Compound & Symmetry & Case & Functional & Remark & Result \\
\hline
dissociative attachment (e + OsO → Os⁻ + O, gas phase) & - & - & r2SCAN-D4//ωB97X-D3(BJ) & not checked against measurements; a ground state's spin is unsure; lacks the spin-orbit correction & thermodynamic threshold energy at 0 K 4.47 eV \\
oxygen vacancy near the a-SiO2/a-InGaZnO4 interface & - & 2.2 Å into the amorphous InGaZnO4 from interface 1, total charge +2, reaction: H in the O vacancy + H on a nearby anion → the vacancy + H2 & r2SCAN + transition-state theory with a kT/h prefactor & one path at one site in one model; not checked against measurements & log10 of the zero-point-energy-corrected forward reaction frequency in Hz (s⁻¹) at 125 °C -0.1; log10 of the zero-point-energy-corrected forward reaction frequency in Hz (s⁻¹) at 400 °C 5.5; common logarithm of the zero-point-corrected back-reaction rate in s⁻¹ at 125 °C 7.8; common logarithm of the zero-point-corrected back-reaction rate in s⁻¹ at 400 °C 10.1 \\
methylated a-SiO2 (SiOCH model) with 2.8 Si-CH3 and 1.4 OH per nm² & - & reaction O-H* + Hf(MeCp)2Me(OMe) → O-Hf(MeCp)2Me* + MeOH (Hf(MeCp)2Me(OMe) = methoxo(methyl)bis(methylcyclopentadienyl)hafnium), supercell area 1.45 nm², p_gas = 10 Pa & transition-state theory on rev-vdW-DF2//r2SCAN+rVV10 & this method missed its lab check on sticking probabilities; one patch of a glass that a learned potential made; the slab may have a lower form & log10(r_net / s⁻¹) per site at 150 °C, competing reactions neglected 0.5; log10(r_net / s⁻¹) per site at 250 °C, competing reactions neglected -0.4; log10(r_net / s⁻¹) per site at 350 °C, competing reactions neglected -1.1; log10(r_net / s⁻¹) per site at 450 °C, competing reactions neglected -1.5 \\
Ru & P63/mmc & Mo on Ru's site at the I2 stacking fault on (0001) & r2SCAN & - & Q_Bader(Mo), site nearest the fault plane 0.83 e; d_min(Mo–X) at the site nearest the fault plane, X = any neighboring atom 2.652 Å; Bader charge of Mo far from the fault 0.85 e; Mo nearest-neighbour distance far from the fault plane 2.649 Å; relaxation volume far from the fault 2.0 Å³ \\